Computed values

| Formula | System | Functional | Remark | Specific resistance added to the clean boundary's [fΩ m²] | Specific resistance [fΩ m²] | Mean electron reflection probability [%] | Landauer conductance per area [×10¹⁵ S/m²] |
|---|---|---|---|---|---|---|---|
| N at a (11-22)[1-100] STGB in hcp Ru | interstitial, 4.23 solute atoms per nm² | r2SCAN + Landauer transport | this method missed its lab check on pure metals' clean boundaries; may not be converged | 0.15 | 0.542 | 47.6 | 0.8784 |
| O at the Σ5 symmetric tilt GB in bcc Mo with boundary plane (310) and tilt axis [001] | interstitial, 1.27 solute atoms per nm² | LAK + Landauer transport | the same calculation in r2SCAN missed its lab check on pure metals' clean boundaries; may not be converged | 0.113 | 0.816 | 49.1 | 0.6020 |
| Ni substituting for Al at the Σ5 (310)[001] symmetric tilt grain boundary in CsCl-type RuAl | 3.55 solute atoms per nm² | LDA + Landauer transport | the same calculation in r2SCAN missed its lab check on pure metals' clean boundaries; what a magnetic solute adds depends strongly on the functional; the functionals differ on the solute's moment; may not be converged; its magnetic state is unsure | 0.080 | 2.30 | 75.2 | 0.3264 |
| C11b MoSi2 (112)[1-10] symmetric tilt GB with Ni on Mo sites | 2.44 solute atoms per nm² | PBEsol + Landauer transport | the same calculation in r2SCAN missed its lab check on pure metals' clean boundaries; may not be converged; sensitive to the cell, as the crystal has few channels | 14.4 | 28.1 | 80.3 | 0.02852 |